amorphous InGaZnO4 quenched at 3 K/ps, O atom (bonded to 2 In, 1 Ga and 1 Zn; to 1 In, 1 Ga and 1 Zn without the defect; 2.44 Å from the defect) at interstitial H (charge -1; as H on metal; nearest metals In at 1.8 Å, Zn at 1.9 Å, Zn at 2.1 Å, Zn at 2.3 Å and In at 3.2 Å) by DFT-r2SCAN (remark: not checked against measurements; a learned potential made the glass; usually not the lowest form at this charge; includes a lasting rearrangement of the glass; without the cell's charged background, about 0.2 eV higher per unit of positive charge; with the core hole its sign may differ) => O 1s XPS binding energy shift (initial-state approximation) referenced to the mean of all O sites in the defect-free film -0.12 eV, ΔEB(O 1s, initial state) with respect to the same site in the defect-free cell 0.13 eV
amorphous In-Ga-Zn oxide (In:Ga:Zn = 1:3:2), O atom (bonded to 1 In and 2 Ga at 1.84 to 2.12 Å), defect-free, quenched sample 3 by DFT-r2SCAN (remark: such values missed their lab check; a learned potential made the glass) => C_Q(¹⁷O) 5.65 MHz, asymmetry parameter of the nuclear quadrupole interaction 0.42
substitutional Ta at a site 4.4 Å below the Mo(110) surface by RPBE on rescaled rev-vdW-DF2 geometries (remark: the same calculation in rev-vdW-DF2 missed its lab check on pure metals) => formation energy of substitutional Ta on the Mo site (referenced to the elemental solids) -0.53 eV
wurtzite AlN with Sc on 25% of the cation sites, (0001) film at 0% biaxial strain, one quasi-random Al36Sc12N48 cell by DFT (LDA) (remark: not checked against measurements) => a-axis lattice parameter 3.203 angstrom, cell length c 4.940 angstrom
gas-phase reaction CrO2(NEtMe)2 → CrO2(NEtMe) + NEtMe by a collision-limit estimate on PBE0-D3(BJ) (remark: not checked against measurements) => log₁₀ of the upper-bound high-pressure-limit rate coefficient in s⁻¹ at 200 °C -3.4, log₁₀ of the upper-bound high-pressure-limit rate coefficient in s⁻¹ at 300 °C 0.8, log₁₀ of the upper-bound high-pressure-limit rate coefficient in s⁻¹ at 400 °C 3.7
F⁻ formation from gaseous SiF3(NiPr2) by electron-induced ion-pair dissociation, leaving SiF2(NiPr2)⁺ by B2GP-PLYP-D3(BJ)//ωB97X-D3(BJ) (remark: not checked against measurements) => minimum energy thermochemically required for the reaction at 0 K 10.36 eV
Si(100)-(2×1), with one Cl on each dimer atom, after replacing 0.8 Cl per nm² by F, 1.18 nm² cell by r2SCAN+rVV10 (remark: from a provisional projection) => ⟨ICOHP⟩ of intact Si–Si back bonds, before modification, surface Si sites taking up 1 added F -5.29 eV, mean ICOHP of the intact Si–Si back bonds after modification, for surface Si bonded to 1 added F -5.44 eV
polar Pca2₁ ZrO2 with cation-site fractions of 6.25% Gd and 6.25% Ta, zero stress, single Zr28Gd2Ta2O64 SQS, homogeneous polarization switching via the tetragonal phase by HSE06 on r2SCAN+rVV10 geometries (remark: 4f levels left out) => calculated band gap (at the transition state) 5.4 eV
clean Ru(0001), reaction AlH3(NMe3) → AlH2(NMe3)* + H* (AlH3(NMe3) = trihydrido(trimethylamine)aluminium), cell footprint 1.01 nm², gas pressure set to 10 Pa by transition-state theory on r2SCAN+rVV10 (remark: this method missed its lab check on sticking probabilities; assumes that the H is carried off) => log10 of the net turnover frequency in s⁻¹ at 150 °C, neglecting competing reactions 4.4, log10 of the net turnover frequency in s⁻¹ at 250 °C, neglecting competing reactions 4.4, log10 of the net turnover frequency in s⁻¹ at 350 °C, neglecting competing reactions 4.3, log10 of the net turnover frequency in s⁻¹ at 450 °C, neglecting competing reactions 4.3
unmodified HfO2(-111) in the monoclinic phase, ordered monolayer of the alcohol C10H5F17O (R-OH → RO* + H*, R = 1H,1H,2H,2H-perfluorodecyl, H* on a surface anion), molecular coverage 3.44 nm⁻², 3 per periodic cell by rev-vdW-DF2 (remark: this kind of calculation missed its lab check; such changes were mostly too negative; protons moved, so the layer isn't quite the equation's product) => change in work function after coating, taken as the vacuum-level step with band bending neglected 0.09 eV
silanol-terminated SiO2(101) in the α-cristobalite structure, αOH = 4.9 OH/nm² (single silanols only), reaction O-MoCl4* + H2O + H2O → O-MoCl3(OH)* + HCl + H2O (co-reactant's ligand exchange; following O-H* + MoCl5 → O-MoCl4* + HCl; the grafted Mo is bonded to one O of the surface), 1.63 nm² slab cell by HSE06-D3(BJ)//r2SCAN+rVV10 with a ωB97M-V cluster correction (remark: r2SCAN+rVV10 missed its lab check on barriers; the saddle may be that of another motion) => activation energy from an intermediate 0.83 eV, transition-state energy relative to the separated reactants -0.71 eV, activation energy of the reverse reaction starting from an intermediate 0.50 eV, energetic span of the reaction path, desorption included (largest rise from any state to a later one) 1.60 eV
beta-Si3N4 (P63/m), Nb on Si's site, in its lowest form at each charge by DFT-HSE06 (remark: not checked against measurements) => (0/−) CTL above the VBM 3.92 eV, pressure dependence of the (0/-1) level above EV, d(ET − EV)/dP 9 meV/GPa, pressure coefficient of EC − ε(0/-1) 5 meV/GPa